1. monoclinic ordered Sn0.4Si0.6 in C2/m, In-on-Sn substitution (next to 3 Si and 1 Sn), doped with 12.5% indium: r2SCAN calculated E_LUMO − E_HOMO 0.000 eV
2. rhombohedral ordered Ge1.5Si1.5N4 in R-3m: PBE ε∞ (isotropic average) 6.144, n_avg (long-wavelength limit, mean over directions) 2.479
3. luzonite-type In0.25Ga0.75P: GFN1-xTB (tight binding) VRH shear modulus G 35.15 GPa, Young's modulus (Voigt–Reuss–Hill average) 90.74 GPa, ΔH_mix relative to InP (F-43m) and GaP (F-43m) -97.54 meV per atom, Voigt-Reuss-Hill Poisson ratio ν_VRH 0.291, calculated Vickers hardness (empirical relation) 5.308 GPa, longitudinal wave velocity of the polycrystalline aggregate 5.446 km/s
4. VW2SiGe5 in Cm: PBEsol near-Fermi-level density of states (DOS, window half-width ≈ 0.4 eV) 0.325 states/eV per atom, ΔH_mix relative to VW2Si6 (C2/m) and VW2Ge6 (C2/m) 11.96 meV per atom
5. (0 1 0)-oriented orthorhombic YScInN3 surface in Imm2, 4.7 Å slab: HSE06 calculated VBM–CBM gap 2.32 eV
6. BiSb3Se3Te3 in Cm: PBE cell volume per atom 32.6 Å3/atom
7. (1 0 0)-oriented orthorhombic Cd2ZnS2Se surface in Imm2, 4.1 Å slab: HSE06@PBE ionisation energy 6.55 eV
8. HfSiS in P4/nmm, (100) surface, 8.8 Å film: RPBE electron work function 4.45 eV
9. cubic Cu2O in Pn-3m: HSE03 calculated Eg (direct) 1.655 eV; vs measured: band gap 2.0 eV (bulk)
10. tetragonal Al3PAs2 in I-4m2, neutral P antisite on the Al site (next to 4 As), pure-element reservoirs, 30-atom supercell: PBE (remark: doubtful: it includes the strain energy of another functional's geometry) energy of formation 2.80 eV
11. (1 1 0)-oriented AlAs surface, 10.0 Å slab: LDA ionisation energy 5.52 eV; vs measured: AlAs (F-43m): ionisation energy 6 eV
12. trigonal WMoSe2Te2 in P3m1, Sb-on-W substitution, 1-in-4 doping, with +2.25% equibiaxial strain parallel to (0001): rev-vdW-DF2 a-axis length 3.463 Å, unit cell dimension c 13.58 Å, mean distance between the dopant and its 6 nearest neighbours 2.873 Å, ΔV_atom/V_atom 0.988 %